Simulation summary

monoclinic HfO2(001) between TaN(001) electrodes, Cl on O's site (2.2 Å into the monoclinic HfO2(001) from the electrode's outer plane; nearest its centre are Cl at 0.0 Å, Ta at 2.5 Å and Hf at 2.5 Å) in a stack
functional: PBEsol on r²SCAN geometries
remark: atoms' shifts narrowly missed their lab check; one small model of the interface; the stack has a lower, rebuilt form
defect-induced initial-state Ta 4f CLS of a single atom at 3.5 Å from the centre of the defect: 0.19 eV
defect-induced initial-state Hf 4f CLS of a single atom at 3.5 Å from the centre of the defect: 0.19 eV
change in O 1s binding energy on introducing the defect (initial-state model, single atom, lower in value of 2 kinds of site 3.6 Å from the defect centre): 0.11 eV
defect-induced O 1s core-level binding energy shift (initial-state approximation, single atom at 3.6 Å from the defect centre, higher-valued of 2 groups there): 0.17 eV